Simulation summary

* Li3PaSe4 (space group P2/c, monoclinic): r2SCAN+rVV10 rigidity modulus 20 GPa, modulus of elasticity in tension 51 GPa
* corundum-type chromium(III) oxide: r2SCAN+U rigidity modulus 120.4 GPa, modulus of elasticity in tension 308 GPa [experiment: shear modulus = 123.2 GPa (eskolaite, single crystal, 298 K, isotropic average), Young's modulus = 283 GPa (bulk oxide)]
* Mg2Ni3O5 (space group R-3m, rhombohedral): DFT (r2SCAN) rigidity modulus 114.8 GPa, modulus of elasticity in tension 288 GPa
* GdLu5Al2C2 (space group P4/mmm, tetragonal): DFT (r2SCAN) rigidity modulus 77.5 GPa, modulus of elasticity in tension 181 GPa
* CsAlMo2O8 (space group P-3m1): DFT-PBE rigidity modulus 18 GPa, modulus of elasticity in tension 44 GPa
* Na2Ni5Co2O14 (space group C2, monoclinic): r2SCAN+rVV10 rigidity modulus 37 GPa, modulus of elasticity in tension 96 GPa
* cubic Laves phase ytterbium dialuminide: DFT (r2SCAN) rigidity modulus 56 GPa, modulus of elasticity in tension 133 GPa
* boron trioxide-I: r2SCAN+rVV10 rigidity modulus 58 GPa, modulus of elasticity in tension 131 GPa [experiment: B2O3 (amorphous): shear modulus = 6.8 GPa (glass, listed for glass transition range), Young's modulus = 17 GPa]
* bismuth cobaltite (BiCoO3) (space group R-3, rhombohedral): r2SCAN+rVV10 rigidity modulus 34 GPa, modulus of elasticity in tension 84 GPa
* EuRe2 (space group Fd-3m, cubic): DFT (r2SCAN) rigidity modulus 42 GPa, modulus of elasticity in tension 117 GPa
* LuPt2In (space group Fm-3m): DFT (r2SCAN) rigidity modulus 30 GPa, modulus of elasticity in tension 85 GPa
* MgNiSi (space group Ama2, orthorhombic), spin-unpolarized: DFT (r2SCAN) rigidity modulus 77 GPa, modulus of elasticity in tension 194 GPa
* Pt4Al (space group I4/m): DFT-PBE rigidity modulus 42.6 GPa, modulus of elasticity in tension 120 GPa
* lithium cuprate (Li2CuO2) (space group Immm, orthorhombic): r2SCAN+rVV10 rigidity modulus 50 GPa, modulus of elasticity in tension 129 GPa
* Ni5HfO4(BO3)2 (space group Pnma, orthorhombic): r2SCAN+U rigidity modulus 80.6 GPa, modulus of elasticity in tension 211 GPa
* SrCaGa4H4 (space group P-3m1, trigonal): DFT (r2SCAN) rigidity modulus 46 GPa, modulus of elasticity in tension 107 GPa
* Sc(CN2)Br (space group Pmma, orthorhombic): DFT (r2SCAN) rigidity modulus 26 GPa, modulus of elasticity in tension 62 GPa
* Cd2Ti4N3 (space group P-3m1, trigonal): DFT (r2SCAN) rigidity modulus 80 GPa
* auricupride (Cu3Au): DFT-PBE rigidity modulus 46 GPa, modulus of elasticity in tension 124 GPa [experiment: Cu3Au (fcc, Fm-3m): Young's modulus = 114.74 GPa (polycrystal)]
* HfTiF8 (space group C2/c): r2SCAN+rVV10 rigidity modulus 39 GPa, modulus of elasticity in tension 100 GPa
* Rb5Nb4VO15 (space group P1, triclinic): r2SCAN+rVV10 rigidity modulus 28.1 GPa, modulus of elasticity in tension 73.1 GPa
* RaMg2FeH8 (space group P-3m1, trigonal): DFT (r2SCAN) rigidity modulus 39.9 GPa, modulus of elasticity in tension 96 GPa
* tetragonal barium cyanamide: r2SCAN+rVV10 rigidity modulus 31 GPa, modulus of elasticity in tension 81 GPa
* CuAu2TaTe4 (space group P-42m, tetragonal): r2SCAN+rVV10 rigidity modulus 20 GPa, modulus of elasticity in tension 51 GPa